Simulation summary

ZrMoSi [Pnma], (101) surface; RPBE; adsorption energy of intact N2 (RPBE): -1.62 eV
NaGaGe2O6 [#15]; r2SCAN+rVV10; incompressibility: 103 GPa